First-principles data

Formula  Symmetry  System  Functional  Remark  Result  lab value
PtPdTe3Se  P3m1  sheet, 1 layer  DFT (LDA)  doubtful  density of states within about 0.2 eV of the Fermi energy 0.610 states/eV per atom  -
Ag5Sn intermetallic  -  slab model of the (010) surface, about 9 Å thick ({110} on the underlying cubic axes), with In for the outermost Ag  DFT-HSE06  -  theoretical band gap E_g 0.0 eV  -
vanadium molybdenum oxide (VMoO5)  P4/n  F atom occupying an O lattice site (1-fold site), 10% F  B1WC  doubtful  theoretical largest energy gap near the Fermi level 1.209 eV  undoped VMoO5 (P4/n): optical gap = 0.9 eV (direct allowed extrapolation, lower of two edges, photoacoustic spectroscopy)
Ti8In intermetallic  I4/mmm  (001) surface plane, 5.9 Å film  HISS  -  theoretical band gap E_g 0.0 eV  -
vanadium tin oxide (V2SnO6)  P-31m  neutral Li at an interstitial site, 27-atom cell, from the pure elements  DFT-r2SCAN  -  E_f -1.6 eV  -
A15 Ta3Au  -  Nb atom occupying a Ta lattice site, 1 in 24  DFT-PBEsol  -  substitutional energy -0.1 eV  -
calcium gallium oxide (CaGa4O7)  C2/c  In atom occupying a Ga lattice site (site 2 of 2), 1 in 8  DFT-r2SCAN  -  substitutional energy 1.4 eV  -
yttrium copper oxide (Y3CuO6)  P-1  -  DFT-PBEsol  -  bulk modulus 149 GPa  -